Calculations on substitutional Co on the Si site in 4H-CSi (4H, Si(h) site, q = +1) with r2SCAN yield an on-site IFC of Co (softest axis) of 21.4 eV/Å², an intermediate principal value of the onsite force-constant tensor Φii of the cobalt atom of 21.4 eV/Å² and an on-site force constant of Co along the stiffest direction of 21.5 eV/Å².